Relaxed structures from a DFT study of these cases:
- the reaction Al* + F* + Hhfac(g) → Al(hfac)* + HF(g) at a top Al atom (originally bonded to 3 F and 3 O) on fluorinated α-Al2O3(0001), with 10.2 F per nm²
- the reaction Al(hfac)* + 2 F* → Al vacancy + AlF2(hfac)(g) at a top Al atom (originally bonded to 3 F and 3 O) on fluorinated α-Al2O3(0001), with 10.2 F per nm²
- the reaction Al* + 3 F* → Al vacancy + AlF3(g) at a top Al atom (originally bonded to 3 F and 3 O) on fluorinated α-Al2O3(0001), with 10.2 F per nm²
- the reaction Al* + 3 F* + Hhfac(g) → Al vacancy + AlF2(hfac)(g) + HF(g) at a top Al atom (originally bonded to 3 F and 3 O) on fluorinated α-Al2O3(0001), with 10.2 F per nm²
- a top Al atom (originally bonded to 3 F and 3 O) carrying 1 hfac (the surface has 1 F fewer) on fluorinated α-Al2O3(0001), with 10.2 F per nm²

They can include metastable forms and reference structures, such as a clean host or a free molecule. Learned potentials proposed many of the starting structures, and made any amorphous part.

A slab (Al56C5F33HO72), relaxed in r2SCAN+rVV10 with the first 42 atoms held:
167
Lattice="12.5758 0 0 -6.2879 10.891 0 0 0 30" pbc="T T F"
F 8.126 1.446 6.001
F 3.639 3.002 6.001
F -0.848 4.56 6
F 7.23 6.113 6.001
F 2.74 7.672 6
F -1.755 9.225 6
F 6.331 10.783 6
Al 0.031 0.167 7.603
Al 8.114 1.724 7.604
Al 3.624 3.28 7.603
Al -0.867 4.836 7.604
Al 7.217 6.391 7.604
Al 2.726 7.947 7.604
Al -1.766 9.503 7.603
F 8.436 0.029 8.319
F 3.944 1.584 8.319
F -0.547 3.14 8.318
F 7.538 4.697 8.318
F 3.046 6.253 8.318
F -1.445 7.808 8.318
F 6.639 9.364 8.318
O 11.106 0.622 8.385
O 1.325 1.072 8.357
O 6.614 2.178 8.385
O 9.409 2.628 8.357
O 2.123 3.734 8.385
O 4.918 4.184 8.357
O -2.368 5.29 8.385
O 0.427 5.74 8.357
O 5.716 6.846 8.385
O -4.065 7.295 8.357
O 1.225 8.402 8.385
O 4.02 8.852 8.357
O -3.267 9.957 8.384
O -0.472 10.407 8.357
Al 5.508 1.033 9.221
Al 1.017 2.589 9.221
Al 9.102 4.145 9.221
Al 4.61 5.701 9.221
Al 0.118 7.257 9.221
Al -4.372 8.813 9.221
Al 3.712 10.369 9.221
Al 2.673 0.477 9.54
Al 10.749 2.034 9.533
Al 6.25 3.583 9.549
Al -2.727 6.692 9.541
Al 5.359 8.243 9.536
Al 0.867 9.806 9.541
Al 1.765 5.134 9.551
O 4.299 0.107 10.475
O 6.815 0.521 10.493
O 9.612 0.902 10.464
O -0.204 1.673 10.455
O 2.326 2.085 10.489
O 5.124 2.452 10.482
O 7.877 3.228 10.458
O 10.413 3.645 10.484
O 0.624 4.013 10.481
O 3.385 4.78 10.467
O 5.915 5.196 10.475
O 8.714 5.571 10.475
O -1.107 6.34 10.471
O 1.419 6.753 10.49
O 4.221 7.123 10.468
O 6.989 7.887 10.459
O -3.061 8.307 10.485
O -0.266 8.686 10.48
O 2.495 9.437 10.467
O 5.019 9.856 10.475
O -4.75 10.238 10.458
Al 0.027 0.015 11.251
Al 8.087 1.576 11.287
Al 3.608 3.127 11.331
Al -0.891 4.688 11.315
Al 7.185 6.228 11.303
Al 2.713 7.77 11.3
Al -1.78 9.349 11.291
Al 0.903 2.607 11.83
Al 8.946 4.184 11.819
Al 4.467 5.686 11.83
Al -0.01 7.246 11.826
Al -4.481 8.793 11.806
Al 3.584 10.345 11.785
Al 5.383 1.052 11.856
O 8.387 0.141 12.64
O 11.187 0.486 12.578
O 1.081 0.947 12.63
O 9.186 2.531 12.597
O 4.698 4.055 12.632
O 0.2 5.604 12.64
O 5.771 6.731 12.618
O 8.307 7.154 12.633
O 1.281 8.303 12.641
O 3.8 8.704 12.647
O 6.579 9.456 12.607
O -3.198 9.852 12.619
O 3.863 1.673 12.665
O 6.699 2.049 12.667
O -0.63 3.222 12.68
O 2.188 3.61 12.652
O 7.436 4.801 12.654
O -2.303 5.142 12.673
O 2.958 6.359 12.669
O -1.514 7.919 12.667
O -0.676 10.288 12.713
Al 10.751 2.071 13.387
Al 2.682 0.558 13.548
Al 5.452 8.311 13.541
Al 0.967 9.902 13.531
Al -2.669 6.781 13.623
Al 6.284 3.664 13.669
Al 1.806 5.201 13.655
Al 6.221 10.821 13.826
Al 8.059 1.627 13.903
Al 3.523 3.108 13.95
Al -0.956 4.663 13.941
Al 7.113 6.231 13.896
Al 2.604 7.778 13.898
Al -1.884 9.328 13.881
F 7.02 0.402 14.712
O 9.661 1.136 14.713
F 5.085 2.736 14.736
F 8.707 5.69 14.698
O 6.798 7.776 14.725
O -3.014 8.249 14.747
O 5.084 9.707 14.673
F -2.263 10.816 14.726
O 2.429 1.958 14.762
O 7.708 3.114 14.795
F 0.579 4.274 14.764
O 3.186 4.653 14.781
O 5.998 5.145 14.767
O -1.315 6.204 14.785
O 1.484 6.694 14.757
F 4.159 7.241 14.826
F -0.332 8.845 14.836
O 2.296 9.325 14.794
O -0.424 1.411 14.868
O 10.54 3.488 14.909
O -4.861 10.538 14.884
Al 3.612 10.341 15.287
Al 4.482 5.541 15.517
Al -0.024 7.124 15.51
Al -4.544 8.799 15.46
Al 8.898 3.986 15.737
Al 1.186 1.305 15.752
Al 10.822 1.961 16.015
F 10.508 0.242 16.777
F 9.511 2.638 16.938
O -0.129 2.303 17.042
F 8.552 4.955 17.03
F 4.386 5.748 17.144
F -0.003 7.352 17.134
F -4.597 8.951 17.104
O 2.106 0.955 17.288
F -1.185 4.712 17.608
C 0.259 2.942 18.11
C 2.262 1.63 18.334
F 4.567 1.203 18.435
C -0.705 4.008 18.636
C 1.436 2.685 18.76
C 3.468 1.193 19.184
F -1.722 3.413 19.266
F -0.098 4.831 19.481
H 1.701 3.258 19.633
F -3.03 10.851 19.637
F 3.648 2.011 20.225

A slab (Al56C5F33HO72), relaxed in r2SCAN+rVV10 with the first 42 atoms held:
167
Lattice="12.5758 0 0 -6.2879 10.891 0 0 0 30" pbc="T T F"
F 8.126 1.446 6.001
F 3.639 3.002 6.001
F -0.848 4.56 6
F 7.23 6.113 6.001
F 2.74 7.672 6
F -1.755 9.225 6
F 6.331 10.783 6
Al 0.031 0.167 7.603
Al 8.114 1.724 7.604
Al 3.624 3.28 7.603
Al -0.867 4.836 7.604
Al 7.217 6.391 7.604
Al 2.726 7.947 7.604
Al -1.766 9.503 7.603
F 8.436 0.029 8.319
F 3.944 1.584 8.319
F -0.547 3.14 8.318
F 7.538 4.697 8.318
F 3.046 6.253 8.318
F -1.445 7.808 8.318
F 6.639 9.364 8.318
O 11.106 0.622 8.385
O 1.325 1.072 8.357
O 6.614 2.178 8.385
O 9.409 2.628 8.357
O 2.123 3.734 8.385
O 4.918 4.184 8.357
O -2.368 5.29 8.385
O 0.427 5.74 8.357
O 5.716 6.846 8.385
O -4.065 7.295 8.357
O 1.225 8.402 8.385
O 4.02 8.852 8.357
O -3.267 9.957 8.384
O -0.472 10.407 8.357
Al 5.508 1.033 9.221
Al 1.017 2.589 9.221
Al 9.102 4.145 9.221
Al 4.61 5.701 9.221
Al 0.118 7.257 9.221
Al -4.372 8.813 9.221
Al 3.712 10.369 9.221
Al 2.672 0.477 9.54
Al 10.751 2.032 9.537
Al 6.25 3.584 9.545
Al -2.726 6.693 9.538
Al 5.358 8.246 9.538
Al 0.867 9.805 9.539
Al 1.764 5.132 9.552
O 4.301 0.104 10.469
O 6.818 0.518 10.489
O 9.617 0.905 10.474
O -0.205 1.67 10.468
O 2.324 2.083 10.49
O 5.127 2.452 10.474
O 7.878 3.228 10.455
O 10.413 3.642 10.488
O 0.621 4.009 10.485
O 3.385 4.779 10.465
O 5.914 5.199 10.471
O 8.715 5.572 10.471
O -1.108 6.336 10.47
O 1.419 6.75 10.485
O 4.219 7.127 10.466
O 6.987 7.894 10.459
O -3.062 8.306 10.481
O -0.267 8.682 10.474
O 2.497 9.441 10.465
O 5.019 9.866 10.489
O -4.75 10.242 10.467
Al 0.032 0.016 11.28
Al 8.083 1.576 11.288
Al 3.611 3.124 11.326
Al -0.894 4.688 11.318
Al 7.184 6.232 11.295
Al 2.71 7.774 11.293
Al -1.779 9.344 11.285
Al 5.389 1.045 11.844
Al 0.901 2.608 11.839
Al 8.94 4.186 11.813
Al 4.465 5.69 11.826
Al -0.01 7.236 11.822
Al -4.487 8.798 11.809
Al 3.591 10.353 11.794
O 8.389 0.143 12.642
O 11.193 0.506 12.629
O 3.876 1.671 12.642
O 9.172 2.533 12.6
O 4.7 4.057 12.622
O 7.429 4.808 12.636
O 0.199 5.594 12.637
O 5.768 6.741 12.61
O 8.306 7.156 12.627
O 1.281 8.294 12.62
O 3.803 8.712 12.649
O 6.579 9.476 12.625
O -3.187 9.844 12.609
O 1.08 0.96 12.661
O 6.701 2.041 12.654
O -0.633 3.208 12.704
O 2.193 3.604 12.656
O -2.304 5.131 12.675
O 2.955 6.356 12.661
O -1.513 7.907 12.661
O -0.672 10.277 12.698
Al 10.712 2.092 13.397
Al 2.713 0.548 13.523
Al 5.451 8.325 13.545
Al 0.962 9.893 13.515
Al 6.284 3.668 13.647
Al -2.667 6.77 13.618
Al 1.808 5.19 13.66
Al 8.049 1.618 13.91
Al 3.543 3.109 13.945
Al 7.103 6.236 13.88
Al 2.594 7.764 13.881
Al -1.875 9.309 13.876
Al 6.225 10.855 13.888
Al -0.95 4.652 13.952
F 7.016 0.395 14.709
O 9.678 1.106 14.733
F 5.105 2.733 14.717
F 8.692 5.687 14.675
O 6.795 7.773 14.721
O -3.008 8.232 14.745
O 5.091 9.715 14.705
F -2.229 10.799 14.712
O 2.506 1.923 14.752
O 7.695 3.13 14.758
F 0.586 4.266 14.761
O 3.199 4.653 14.778
O 6 5.147 14.756
O -1.316 6.192 14.784
O 1.482 6.684 14.751
F 4.159 7.246 14.796
F -0.331 8.828 14.822
O 2.264 9.308 14.76
O 10.527 3.475 14.918
O -4.806 10.509 14.859
O -0.359 1.405 15.109
Al 3.579 10.281 15.296
Al 4.488 5.552 15.513
Al -0.024 7.109 15.515
Al -4.535 8.777 15.454
Al 8.862 4.008 15.724
Al 1.33 1.226 15.764
Al 10.737 1.989 16.069
F 9.253 2.595 16.834
O 10.379 0.217 16.891
F 8.717 5.034 17.012
F 4.443 5.849 17.126
F -0.011 7.371 17.132
F 3.668 8.669 17.143
F -4.655 8.966 17.091
F 1.494 1.255 17.405
O -0.896 2.481 17.577
C 4.606 10.633 17.997
C 4.258 9.168 18.269
F 5.324 8.45 18.543
C -0.558 1.811 18.577
C 11.661 0.465 18.852
F 0.915 3.583 19.112
F 3.381 9.067 19.261
C 0.253 2.571 19.641
H 5.771 10.88 19.736
F 1.101 1.759 20.27
F -0.624 3.045 20.544
